Computed values

hydroxylated α-cristobalite SiO2(101) (single silanols, 4.9 OH/nm²), band of the O-H stretch of weakly hydrogen-bonded OH bonded to Si (the lower in wavenumber of 2 such; one mode per cell) at the reacting site before the step O-H* + Hf(MeCp)2Me(OMe) → O-Hf(MeCp)Me(OMe)* + MeCpH, 1.6 nm² surface cell; r²SCAN+rVV10; average length of the stretching bonds 0.968 Å; bond-projected interatomic force constant in Cartesian coordinates 47.1 eV/Å²; H···O H-bond distance 2.30 Å
uncovered (111) face of iridium, band of the symmetric Ta-Cl stretch of Cl bonded to Ir and Ta (one mode per cell) at the reacting site after the step TaCl5 → TaCl4* + Cl*, 1.0 nm² surface cell; rev-vdW-DF2 (remark: the product may have lower forms); average length of the stretching bonds 2.431 Å
(111)-oriented silicon with hydrogen surface termination outside the reaction site, band of the Ge-H stretch of GeH bonded to three Si (one mode per cell) at the reacting site before the step Cl* + H* → HCl(g) (at two neighbouring top atoms (Ge-Cl and Ge-H)), 1.2 nm² surface cell; rev-vdW-DF2; average length of the stretching bonds 1.553 Å
pristine (0001) face of beta-Si3N4, band of the antisymmetric Si-N stretch of N bonded to three Si (mixed with the skeletal bend at Si bonded to three C and N; the higher in wavenumber of 2 such; one mode per cell) at the reacting site after the step SiMe3(NMe2) → SiMe3* + NMe2*, 1.5 nm² surface cell; r²SCAN+rVV10 (remark: the product may have lower forms); average length of the stretching bonds 1.749 Å; bond-projected interatomic force constant in Cartesian coordinates 14.8 eV/Å²; proportion of the band due to the named motion 57 %
OH-terminated monoclinic HfO2(001) (7.6 bridging OH nm⁻²), band of the antisymmetric Hf-O stretch of O bonded to three Hf (mixed with the skeletal bend at Hf bonded to three Cl and three O; the lower in wavenumber of 2 such; one mode per cell) at the reacting site before the step O-H* + O-HfCl3* → (O)2HfCl2* + HCl (earlier: HfCl4 binds at O-H and loses Cl as HCl; one surface proton had also moved), 1.1 nm² surface cell; GGA-PBEsol; average length of the stretching bonds 2.087 Å
Ge(100)-(2×1), with one SH and one H on each dimer, and every SH on the same side of the row, band of the S-H stretch of weakly hydrogen-bonded SH bonded to Ge (one mode per cell) at the reacting site before the step S-H* + HfCl4 → S-HfCl3* + HCl, 1.3 nm² cell; rev-vdW-DF2; average length of the stretching bonds 1.365 Å
uncovered (0001) face of ruthenium, band of the O-C stretch of CH2 bonded to O and Ru (mixed with the wag of CH2 bonded to O and Ru; one mode per cell) at the reacting site after the step OMe* → H2C=O* + H* (earlier: OMe is adsorbed alone), 1.0 nm² surface cell; rev-vdW-DF2 (remark: the product may have lower forms); average length of the stretching bonds 1.406 Å
OH-terminated amorphous InGaZnO4 (6.9 OH nm⁻²), band of the symmetric Si-Cl stretch of Cl bonded to Si (mixed with the Si-Si stretch of Si bonded to three Cl and Si; the highest in wavenumber of 3 such; one mode per cell) at the reacting site before the step O-Si(SiCl3)Cl2* + H2O → O-Si(SiCl3)Cl(OH)* + HCl (earlier: Si2Cl6 binds at O-H and loses Cl as HCl; SiCl3 = trichlorosilyl), 1.2 nm² surface cell; GGA-PBEsol (remark: one small patch, and a learned potential made the glass); average length of the stretching bonds 2.057 Å
uncovered (110) face of molybdenum, band of the symmetric Mo-N stretch of NH bonded to three Mo (one mode per cell) at the reacting site after the step NH2* → NH* + H* (earlier: NH2 is adsorbed alone), 1.1 nm² surface cell; r²SCAN+rVV10 (remark: the product may have lower forms); average length of the stretching bonds 2.103 Å; bond-projected interatomic force constant in Cartesian coordinates 7.3 eV/Å²
a-Al2O3 with an areal F density of 7.2 atoms nm⁻², band of the antisymmetric Al-F stretch of F bonded to two Al (one mode per cell), 1.1 nm² surface cell; r²SCAN+rVV10 (remark: one small patch, and a learned potential made the glass); average length of the stretching bonds 1.781 Å; bond-projected interatomic force constant in Cartesian coordinates 10.0 eV/Å²